Q: What does r2SCAN give for TaNbAs4 (Cm)?
A: The Pugh's ratio B/G is 1.37, the longitudinal sound velocity is 5.60 km/s, the S-wave velocity VS is 3.40 km/s, the average elastic wave velocity vm is 3.76 km/s, the Debye temperature is 426 K and the lower limit of lattice thermal conductivity is 1.0 W m⁻¹ K⁻¹.

Task: estimate the r2SCAN result for NiSc₃Ge₃ (C2/m, #12) (remark: metallic, and in good metals electrons carry most of the heat).
Answer: Pugh's ratio B/G 1.64, longitudinal sound velocity 5.94 km/s, S-wave velocity VS 3.44 km/s, average elastic wave velocity vm 3.82 km/s, Debye temperature 438 K and lower limit of lattice thermal conductivity 1.1 W m⁻¹ K⁻¹

Task: estimate the r2SCAN+rVV10 result for C7H8MnO7 (P3221).
Answer: Pugh's ratio B/G 2.98, longitudinal sound velocity 5.19 km/s, S-wave velocity VS 2.50 km/s, average elastic wave velocity vm 2.81 km/s, Debye temperature 376 K and lower limit of lattice thermal conductivity 1.1 W m⁻¹ K⁻¹

Q: What does r2SCAN give for IrBiO₄ (C2/c, #15)?
A: The Pugh's ratio B/G is 1.63, the longitudinal sound velocity is 4.36 km/s, the S-wave velocity VS is 2.53 km/s, the average elastic wave velocity vm is 2.81 km/s, the Debye temperature is 362 K and the lower limit of lattice thermal conductivity is 0.98 W m⁻¹ K⁻¹.